Mg₂Cd₂Se₃S in P1 by r2SCAN meta-GGA → total (electronic + ionic) dielectric constant 9.3
SrCuSi in I4₁md by MS0 → formation energy -0.21 eV atom⁻¹